Ca$_2$Au$_3$Ga$_5$ (Cmc2$_1$, No. 36); r2SCAN meta-GGA; density of states at the Fermi energy including spin-orbit interaction 0.34 per eV per atom
Zr$_3$Co$_2$Ir (Cmmm, No. 65); r2SCAN meta-GGA; absorption cross section per unit volume of a small sphere in water from 400 to 700 nm 12 μm²/μm³; absorption cross section per unit volume of a small sphere in water from 700 to 1350 nm 6.5 μm²/μm³
MgRh$_4$ZnAl$_2$ (P4/mmm, No. 123); r2SCAN meta-GGA; worst-axis resistivity scaling figure of merit ρ$_0$ × λ 13.4 ×10⁻¹⁶ Ω m²
Mg$_2$TiRh$_4$In (P4/mmm, No. 123); r2SCAN meta-GGA; absorption cross section per unit volume of a small sphere in water from 400 to 700 nm 13 μm²/μm³; absorption cross section per unit volume of a small sphere in water from 700 to 1350 nm 5.2 μm²/μm³
Cr3RhTe8 (R-3m); r2SCAN+SOC; magnetocrystalline anisotropy energy per unit volume 0.055 MJ/m³; magnetic anisotropy ΔE 0.036 meV per magnetic atom; spin magnetization 0.29 T
Ta5Cr4Al (P4/mmm); r2SCAN meta-GGA; minimum Ta–Cr interatomic distance 2.61 angstrom; minimum Ta–Al interatomic distance 2.78 angstrom
MnNi$_2$Pt$_8$ (C2/m, No. 12); r2SCAN meta-GGA; magnetic moment 0.75 μB per atom
Na$_2$ReF$_7$ (C2/c, No. 15); r2SCAN meta-GGA; mean Na Bader volume 8.7 Å3; mean Re Bader volume 9.6 Å3; mean F Bader volume 14.2 Å3